Computed values

Q: What does DFT-HSE06 give for the (100) surface of LaIrPtSi2 (P4/nmm) (8.4 Å film) (remark: doubtful: it includes the strain energy of another functional's geometry)?
A: The surface energy is 1.69 J/m².

Task: estimate the MACE-MPA-0 (machine-learned potential) result for the (0001) surface of Co (P6/mmm) (10.4 Å film).
Answer: surface energy 2.18 J/m²
Measurements on Co (phase not stated) find a mean surface energy of 2.282 J/m² (high temperature, printed temperature unit doubtful).

Task: estimate the MACE-MPA-0 (machine-learned potential) result for NbRh₅In₄ (1 0 1) (P4/mmm, No. 123) (11.9 Å thick).
Answer: surface energy 1.57 J/m²

Q: What does DFT-r2SCAN give for In₂GaAl₂As₅ (1 0 0) (C2, No. 5) (13.9 Å thick)?
A: The surface energy is 1.02 J/m².

Q: What does DFT-HSE06 give for CaCuAs (11-20) (P-6m2, No. 187) (10.2 Å thick) (remark: doubtful: it includes the strain energy of another functional's geometry)?
A: The surface energy is 1.00 J/m².

Task: estimate the DFT-HSE06 result for the (001) surface of NbMn4P2 (P42/mnm) (3.6 Å film) (remark: doubtful: it includes the strain energy of another functional's geometry).
Answer: surface energy 2.84 J/m²

Q: What does EAM (force field) give for AgAl₈ (1 1 0) (I4/mmm, No. 139) (12.1 Å thick)?
A: The surface energy is 0.96 J/m².

Task: estimate the DFT-r2SCAN result for PdHg (0 0 1) (P2₁3, No. 198) (13.0 Å thick).
Answer: surface energy 0.73 J/m²

Q: What does PET-OMAD-S (machine-learned potential) give for AgAl (1 0 0) (P4/nmm, No. 129) (8.6 Å thick)?
A: The surface energy is 1.17 J/m².

Task: estimate the DFT-HSE06 result for Mg₆Ir₂Rh (0001) (P-3m1, No. 164) (8.4 Å thick) (remark: doubtful: it includes the strain energy of another functional's geometry).
Answer: surface energy 1.18 J/m²

Q: What does PET-OMat-S (machine-learned potential) give for Nb₈Ru (1 0 1) (I4/mmm, No. 139) (9.2 Å thick)?
A: The surface energy is 2.37 J/m².

Task: estimate the DFT-r2SCAN result for CsInBiH (11-20) (P3m1, No. 156) (4.8 Å thick).
Answer: surface energy 0.30 J/m²